First-principles data

- SrMn(AsO4)2 (space group C2/m): r²SCAN+U m_h* along b 2.6 mₑ, hole mass along an axis tilted 17° from [10−1] 6.3 mₑ, hole mass along an axis tilted 21° from [101] 17 mₑ
- ordered W0.75Mo0.25Te1.5Se0.5 (space group P-6m2): r²SCAN+rVV10 W 5d PDOS per atom integrated over occupied states 5.1, DOS-weighted average of E − E_VBM over occupied W 5d states -2.75 eV, Mo 4d PDOS per atom integrated over occupied states 5.5, DOS-weighted average of E − E_VBM over occupied Mo 4d states -2.37 eV, Te 5s PDOS per atom integrated over occupied states 1.8, DOS-weighted average of E − E_VBM over occupied Te 5s states -11.40 eV
- C18H14BrNO (space group P21): r²SCAN + spin-orbit coupling spin-splitting energy ΔE (VB) 0.00 meV, CB spin splitting 0.00 meV
- Nb2V4Zn3N3 (space group C2/c): DFT-r2SCAN density of states at the Fermi level 0.49 per eV per atom
- Sr8AgN2 (space group C2/m): r²SCAN+rVV10 Ag 4d PDOS per atom integrated over occupied states 9.9, E_F-referenced center of mass of the occupied Ag 4d partial DOS -5.32 eV, N 2p PDOS per atom integrated over occupied states 4.9, E_F-referenced center of mass of the occupied N 2p partial DOS -2.05 eV
- RbK2Tl3Cl6 (space group C2/m): r²SCAN+rVV10 atomic volume 32.1 Å³/atom
- Na2ReO3 (space group P6_3/mcm): DFT-r2SCAN energy spacing of the two uppermost valence bands 0.00 eV
- C16H10O6 (space group P2_1/c): r²SCAN+rVV10 ΔE_f -0.35 eV per atom
- MgAu5Ge (space group P4/mmm): DFT-r2SCAN average Bader charge of Mg 1.66 e, average Bader charge of Au -0.45 e, average Bader charge of Ge 0.57 e
- Mg5In5Ga2 (space group C2/m): DFT-r2SCAN B_0 49 GPa
- Sr2MgAl3 (space group R-3m): DFT-r2SCAN nearest-neighbour bond length d(Mg–Al) 2.98 Å, nearest-neighbour bond length d(Sr–Al) 3.48 Å
- TiNiRuPt (space group Pmmm): DFT-r2SCAN mean interband ε″ (800–2500 nm) 39
- Ca2Cu3InGe4 (space group P-4m2): DFT-r2SCAN ΔE_f -0.36 eV per atom
- Pb(XeF2)3(PF6)2 (space group C2/m): r²SCAN + spin-orbit coupling spin-splitting energy ΔE (VB) 0.00 meV, k-linear spin-splitting coefficient of the valence band 0.00 eV Å, CB spin splitting 0.00 meV, SOC-induced spin-splitting parameter α (conduction band) 0.00 eV Å
- Li2PbThS4 (space group P2/m): DFT-r2SCAN effective mass of electrons at an angle of 2° to [101] 0.73 mₑ, m_e* along b 0.85 mₑ, effective mass of electrons at an angle of 3° to [10−1] 6.5 mₑ
- LiHI (space group C2/m): r²SCAN+rVV10 theoretical minimum direct band gap with spin-orbit coupling 5.27 eV